Calculated properties

| formula | symmetry | case | method | result |
|---|---|---|---|---|
| orthorhombic SrHo2S4 (strontium holmium sulfide) | Pnma, orthorhombic | temperature: 600 K | r²SCAN | v_median of heat carriers along the axis of smallest κ 1.6 km s⁻¹; median phonon lifetime (heat-carrying modes, minimum-κ direction) 8.0 ps |
| trigonal MgSbAsO6 | P-31c, trigonal | temperature: 600 K | r²SCAN | median velocity of phonons carrying heat along the best-conducting direction 3.3 km s⁻¹; median lifetime of heat-carrying phonons along the direction of highest thermal conductivity 4.6 ps |
| InCrCl6 | C2 | at 300 K | r²SCAN+U+rVV10 | v_median of heat carriers along the axis of smallest κ 1.3 km s⁻¹; median phonon lifetime (heat-carrying modes, minimum-κ direction) 19 ps |
| rhombohedral WTe2 (tungsten ditelluride) | R3m, rhombohedral | temperature: 300 K | r²SCAN+rVV10 | median velocity of phonons carrying heat along the best-conducting direction 1.8 km s⁻¹; median lifetime of heat-carrying phonons along the direction of highest thermal conductivity 45 ps |
| 1T-platinum diselenide | P-3m1, trigonal | temperature: 300 K | r²SCAN+rVV10 | median velocity of phonons carrying heat along the best-conducting direction 2.1 km s⁻¹; median lifetime of heat-carrying phonons along the direction of highest thermal conductivity 27 ps |
| hexagonal BaPtO3 (barium platinate) | P63mc, hexagonal | temperature: 600 K | r²SCAN | median velocity of phonons carrying heat along the best-conducting direction 4.8 km s⁻¹; median lifetime of heat-carrying phonons along the direction of highest thermal conductivity 2.1 ps |
| rhombohedral GaSiTe | R-3m, rhombohedral | temperature: 600 K | r²SCAN+rVV10 | v_median of heat carriers along the axis of smallest κ 0.74 km s⁻¹; median phonon lifetime (heat-carrying modes, minimum-κ direction) 48 ps |
| orthorhombic AuAsSe | Pca21, orthorhombic | temperature: 600 K | r²SCAN+rVV10 | median velocity of phonons carrying heat along the best-conducting direction 1.7 km s⁻¹; median lifetime of heat-carrying phonons along the direction of highest thermal conductivity 15 ps |
| monoclinic PtSnS4 (platinum tin sulfide) | P2/m, monoclinic | temperature: 300 K | r²SCAN+rVV10 | v_median of heat carriers along the axis of smallest κ 1.2 km s⁻¹; median phonon lifetime (heat-carrying modes, minimum-κ direction) 82 ps |
| Zr2TeS3 | C2/m | at 600 K | r²SCAN+rVV10 | median velocity of phonons carrying heat along the best-conducting direction 2.1 km s⁻¹; median lifetime of heat-carrying phonons along the direction of highest thermal conductivity 8.0 ps |
| orthorhombic KFe2Se3 (potassium iron selenide) | Cmcm, orthorhombic | temperature: 300 K | r²SCAN | median velocity of phonons carrying heat along the best-conducting direction 1.1 km s⁻¹; median lifetime of heat-carrying phonons along the direction of highest thermal conductivity 1.9 ps |
| rhombohedral TlYbS2 (thallium ytterbium sulfide) | R-3m, rhombohedral | temperature: 300 K | r²SCAN | v_median of heat carriers along the axis of smallest κ 0.95 km s⁻¹; median phonon lifetime (heat-carrying modes, minimum-κ direction) 12 ps |